Ca3Y4S8 [R-3m] by DFT-r2SCAN → density 3.47 g cm⁻³, energy above the convex hull of competing phases 15 meV atom⁻¹, cohesion energy 5.49 eV atom⁻¹, N(EF) 0.24 per eV per atom